A (100)-oriented surface of tetragonal Cd2 Hg1 S2 Te1 in I4̄m2 (6.5 Å thick) was studied in sX-LDA, where its calculated Eg equals 1.3 eV.
Within MACE-MPA-0 (machine-learned potential), tetragonal Mn1 Rh4 Ti5 in P4/mmm is found to have a cell volume per atom of 15 Å^3/atom.
A (101̄0)-oriented surface of hexagonal Al3 Ru1 Ti2 in P6₃/mmc (13.2 Å thick) was studied in HSE06 hybrid DFT (remark: doubtful: it includes the strain energy of another functional's geometry), where its γ_surf equals 1.7 J m⁻².
Within DFT (PBEsol), a (110)-oriented surface of cubic Br6 Cs2 Tc1 in Fm3̄m (14.8 Å thick) is found to have a γ_surf of 0.1 J m⁻².
A (110)-oriented surface of orthorhombic Ni1 Pt3 in Pmmm (6.6 Å thick) was studied in DFT-LDA, where its density of states N(E) averaged over approximately EF ± 0.2 eV equals 2.085 states/eV per atom, its spin polarization near the Fermi level equals -36.15 % and its largest atomic spin magnetic moment equals 0.828 μB.
A neutral Sb monovacancy (next to 4 Ga) in monoclinic As2 Ga4 In1 Sb3 in Cm (supercell of 30 atoms) was studied in r²SCAN-L, where its calculated occupied-unoccupied gap equals 0.000 eV.
A neutral Sb-on-Ga antisite in tetragonal Ga2 Ni5 Sb1 in I4/mmm (32 atoms per supercell, pure elements as reference) was studied in r²SCAN+SOC (remark: doubtful: it includes the strain energy of another functional's geometry), where its defect formation energy equals 1.8 eV.
A P-on-C substitution in hexagonal C1 N1 Ta2 in P6̄m2 (substituted fraction x = 1/8) was studied in r2SCAN meta-GGA, where its density of states N(E) averaged over approximately EF ± 0.4 eV equals 0.467 states/eV per atom.
Within revTPSS, an atomically thin sheet of monoclinic S3 Se1 W2 in Pc (1L nanosheet) (remark: doubtful) is found to have a conduction band minimum below the vacuum level of 3.5 eV.
Within vdW-DF3-opt1, the (100) surface of LaRhPdIn2 in P4/nmm (4.5 Å film) is found to have a WF of 3.7 eV.
A (100)-oriented surface of CuAl2-type Ta₂Ni (12.3 Å thick) was studied in WC, where its WF equals 3.3 eV.
A (0001)-oriented surface of rhombohedral Au2 Cu3 in R3̄m (7.1 Å thick) was studied in r²SCAN+rVV10 (remark: doubtful), where its density of states N(E) averaged over approximately EF ± 0.2 eV equals 0.211 states/eV per atom.
Neutral H at an interstitial site in monoclinic Al3 As2 Sb1 in Pm (48 atoms per supercell, pure elements as reference) was studied in DFT-LDA (remark: doubtful: it includes the strain energy of another functional's geometry), where its defect formation energy equals 1.2 eV.
Pt2I3Br2Cl in P1 was studied in r2SCAN meta-GGA, where its formation energy equals -0.4 eV/atom.
An As-on-Fe substitution in L10 NiFe in P4/mmm (substituted fraction x = 1/16) was studied in r2SCAN meta-GGA, where its density of states N(E) averaged over approximately EF ± 0.4 eV equals 0.586 states/eV per atom, its spin polarization near the Fermi level equals -51.86 %, its net spin magnetization integrated over the cell equals 53.9 μB and its largest atomic spin magnetic moment equals 2.994 μB.
Within PET-MAD-S 1.6 (machine-learned potential), a Pb-on-Mg substitution in hexagonal Mg2 Pd3 Sn3 in P6₃/mcm (substituted fraction x = 1/8) is found to have a substitution energy E_sub of 1.4 eV.